Computed values

HSE06 on r²SCAN geometries predicts that an O atom (bonded to 1 In and 3 Zn; 2.67 Å from the defect) at an O vacancy (charge +2; the missing O was bonded to 3 In and 1 Zn; nearest metals In at 2.4 Å, In at 2.6 Å, Zn at 2.8 Å, In at 3.2 Å and Zn at 3.3 Å) in low-density a-InGaZnO₄ model with ρ = 5.24 g·cm⁻³ (remark: such values missed their lab check; a learned potential made the glass; includes a lasting rearrangement of the glass) has a ¹⁷O C_Q of -2.61 MHz.
HSE06-D3(BJ)//r²SCAN+rVV10 predicts that the etch step (*O)3Si(CH3) + HF(g) + NH3(g) → (*O)3SiF + CH4(g) + NH3(g) (HF replacing CH3, with NH3 as the proton's relay) on amorphous SiO₂ with a surface Si-CH₃ density of 4.1 nm⁻² (at the Si that starts bonded to O at 1.61, O at 1.64, O at 1.66 and C at 1.84 Å, whose 1.84 Å bond breaks, 1.45 nm² cell) (remark: one patch of a glass that a learned potential made; one site of one small amorphous model) has a calculated E_g of the thin slab before reaction, surface states included of 6.96 eV, an energy of the highest occupied state of the initial slab, referenced to vacuum of -7.94 eV and a position of the slab's lowest empty level prior to reaction, with the vacuum level set to zero of -0.98 eV.